Simulation summary

[r²SCAN] Al solute occupying a host-atom site in the Σ5 (310)/[001] symmetric tilt GB of fcc Cu, one Al atom per 0.20 nm² of boundary, pulled along its normal at 0 K with the lateral lattice held, 40-site bicrystal 3.6 Å across at its narrowest with boundaries 12 Å apart (remark: not checked against measurements; usually a few % past an instability): ideal tensile strength (the highest normal stress) = 19.2 GPa
[RPBE] tetragonal Al3Ta (I4/mmm), D022 structure, in tension along [101], other stresses relaxed (remark: the same calculation in r2SCAN missed its lab check): ideal tensile strength (first peak of the true stress) = 17.4 GPa
[GGA-PBEsol] Ru (P63/mmc), ordered alloy with Pb substituting for 1 of 16 Ru atoms, neutral Ru15Pb cell of symmetry P-6m2, in tension along [0001], other stresses relaxed (remark: not checked against measurements; earlier instabilities weren't tested; the pure host has one before its peak): ideal tensile strength (first peak of the true stress) = 31.4 GPa, engineering tensile strain at the peak stress = 12.5 %, change in the ideal tensile strength from the pure host's = -34.1 %